Calculations on monoclinic Co3RhAs4 (Pm, #6) with r2SCAN meta-GGA yield an elastic stiffness constant C46 of -4.9 GPa.

Calculations on tetragonal LaAu2Al2 (P4/nmm, #129) with r2SCAN meta-GGA yield a mean atomic volume of 20.8 Å³/atom.

With r2SCAN meta-GGA, we obtain for monoclinic Ni2Al9 (P21/c, #14) a N_3d(E_F) of Ni in states/(eV·Ni atom) of 0.32 and a N_3p(E_F) of Al in states/(eV·Al atom) of 0.23.

Calculations on cubic BaInSn4 (F-43m, #216) with r2SCAN meta-GGA yield a volume-normalised absorption cross-section of a small spherical particle in water over 400–700 nm of 11 μm²/μm³ and a volume-normalised absorption cross-section of a small spherical particle in water over 700–1350 nm of 2.2 μm²/μm³.

With r²SCAN+U+rVV10 shifted to the HSE06 gap, we obtain for monoclinic RbTl2MoCl8 (P2/m, #10) a refractive index at 589 nm for light polarized along c of 1.14, a RI (589 nm, ⊥ bc plane) of 2.25 and a real part of the refractive index for E ∥ b at 589 nm of 2.54.

With HSE06 hybrid DFT, we obtain for monoclinic Nd2Si2O7 (P21/c, #14) (remark: 4f levels left out) a computed VBM–CBM gap of 6.37 eV.

With r²SCAN+rVV10, we obtain for BiPoBr (P3m1) a valence-band separation E_v1 − E_v2 of 0.45 eV.

With r²SCAN+U, we obtain for triclinic MnVF6 (P-1, #2) a first-neighbor distance r(V–F) of 1.84 angstrom and a first-neighbor distance r(Mn–F) of 2.08 angstrom.

Calculations on tetragonal Ta3Nb4In (P4/mmm, #123) with r2SCAN meta-GGA (remark: metallic, and in good metals electrons carry most of the heat) yield a B/G of 3.36, a longitudinal sound velocity of 4.60 km s⁻¹, a transverse sound velocity of 2.12 km s⁻¹, a Debye-averaged speed of sound of 2.39 km s⁻¹, a Debye temp. of 270 K and a κ_L,min of 0.71 W/m-K.

Calculations on orthorhombic Sc2MnRh3 (Cmmm, #65) with r2SCAN meta-GGA yield an elastic shear modulus of 69.0 GPa, a tensile modulus of 180 GPa, a Poisson's ratio ν of 0.31, a ρ_calc of 8.03 g cm⁻³, an incompressibility K of 157 GPa and a universal anisotropy index (5G_V/G_R + K_V/K_R − 6) of 0.04.

With r2SCAN meta-GGA, we obtain for orthorhombic NdC6N9 (Cmcm, #63) a heat of formation of -0.03 eV/atom.

Calculations on tetragonal Ti2CrCoRh2Al2 (P-4m2, #115) with r2SCAN meta-GGA yield a 4d-projected electron count per Rh site in the occupied bands of 8.3, a centroid of the occupied Rh 4d PDOS (E_F = 0) of -3.53 eV, a 3p-projected electron count per Al site in the occupied bands of 2.5 and a centroid of the occupied Al 3p PDOS (E_F = 0) of -3.43 eV.